Task: estimate the r²SCAN result for In3PtLa2 (P63/mmc) (remark: metallic, and in good metals electrons carry most of the heat).
Answer: bulk over shear modulus 1.99, longitudinal sound speed 3.77 km/s, transverse sound speed 2.07 km/s, mean sound speed 2.30 km/s, Debye temperature 236 K and minimum lattice thermal conductivity 0.52 W/(m K)

Task: estimate the r2SCAN+U result for NbMnO4 (C2/m).
Answer: bulk modulus 146 GPa

Task: estimate the r²SCAN result for Sc3RhO (Cmcm).
Answer: field gradient Vzz (Rh) -4.83 ×10²¹ V/m², field gradient's asymmetry (Rh) 0.99, field gradient Vzz (O) 1.68 ×10²¹ V/m², field gradient's asymmetry (O) 0.29, quadrupole coupling size (O) 1.04 MHz and highest NQR line (O) 0.307 MHz

Q: What does r²SCAN give for RhIr2 (Immm)?
A: The formation energy is -0.03 eV/atom.

Q: What does r2SCAN+U+rVV10 give for RbNiIrCl6 (P312)?
A: The electron mass (in the ab plane) is 33 m_e and the electron mass (along c) is 17 m_e.

Q: What does r²SCAN give for Zn2CuRh (P4/mmm)?
A: The volume is 12.9 Å³/atom.

Task: estimate the r²SCAN result for InIrSr2C (P4/mmm).
Answer: volume 23.9 Å³/atom

Task: estimate the r²SCAN result for InRhU (P-62m).
Answer: plasma frequency 1.48 eV, rms Fermi velocity 1.31 ×10⁵ m/s, resistivity times mean free path 33.4 ×10⁻¹⁶ Ω m², lowest plasma frequency 1.37 eV, highest plasma frequency 1.67 eV and resistivity times mean free path along best axis 28.7 ×10⁻¹⁶ Ω m²

Task: estimate the r²SCAN result for AlNi2Tb2 (Immm).
Answer: bulk modulus 96 GPa

Task: estimate the r2SCAN+rVV10 result for VAgBaS4 (P21/m).
Answer: electron effective mass 1.90 m_e

Task: estimate the r²SCAN result for Rh6VSb (P4/mmm).
Answer: unscreened plasma energy of free electrons 4.24 eV, least unscreened plasma energy over polarisations 3.89 eV, lowest plasmon 21.47 eV, plasmonic quality −ε1/ε2 at 633 nm 0.26, sunlight absorbed by an opaque piece 31 % and daylight through a 10 nm film 8 %

Task: estimate the r2SCAN+rVV10 result for OsAg2Cl6 (R-3).
Answer: largest spin moment within a sphere 1.11 μB

Q: What does r²SCAN give for Er4Na5Si4O16F (I-4)?
A: The electron effective mass is 0.51 m_e.

Q: What does r2SCAN+rVV10 give for Ag2SrGeTe4 (I222)?
A: The elastic constant (C44) is 12.8 GPa, the elastic constant (C55) is 14.4 GPa and the elastic constant (C66) is 15.0 GPa.

Q: What does r²SCAN give for In4Au4Ba3 (I-43m)?
A: The volume is 29.6 Å³/atom.

Task: estimate the HSE result for UAc2NaS6 (R3).
Answer: theoretical least direct gap 2.95 eV

Task: estimate the HSE result for FeSrF5 (P21/c).
Answer: theoretical least direct gap 5.30 eV

Task: estimate the HSE result for TcFrO4 (I41/amd).
Answer: theoretical least direct gap 5.02 eV, theoretical band gap with spin-orbit coupling 5.02 eV and theoretical least direct gap with spin-orbit coupling 5.02 eV

Task: estimate the r²SCAN result for Mg3CaFr4F12 (R-3m).
Answer: hole mass (in the ab plane) 4.8 m_e

Task: estimate the r²SCAN result for BaPt2Zn (R-3m).
Answer: states at the Fermi level 0.49 per eV per atom

Q: What does r²SCAN give for Ga5Zn2Hf (C2/m)?
A: The formation energy is -0.14 eV/atom.

Task: estimate the r²SCAN result for La3IrSi2 (Pnma).
Answer: elastic constant (C44) 37.1 GPa, elastic constant (C55) 30.4 GPa and elastic constant (C66) 31.4 GPa

Q: What does r²SCAN give for Cu4Pd5Mg (P4/mmm)?
A: The mean Bader basin volume (Mg) is 5.3 Å³, the mean Bader basin volume (Pd) is 17.4 Å³ and the mean Bader basin volume (Cu) is 11.1 Å³.

Q: What does r²SCAN give for CuSc2La (P4/mmm)?
A: The electrons per atom (filled shells, La 5d) is 2.7, the band centre from the Fermi level (filled shells, La 5d) is -0.98 eV, the electrons per atom (filled shells, La 4f) is 0.1, the band centre from the Fermi level (filled shells, La 4f) is -0.53 eV, the electrons per atom (filled shells, Sc 3d) is 1.8 and the band centre from the Fermi level (filled shells, Sc 3d) is -1.35 eV.